When Cd2MgS3 (P-3m1, No. 164) (+4.5% equibiaxial strain in (0001)) is calculated with r2SCAN+D3(BJ), the energy relative to the unstrained structure is 34.18 meV/atom and the mean biaxial stress (tension positive) is 6.046 GPa.